DFT results

Ca3W2N6 in I4/mmm, tetragonal, (101) facet, 11.4 Å thick layer; HISS+SOC (remark: doubtful: this k-mesh is coarse for a metal); electron affinity 3.14 eV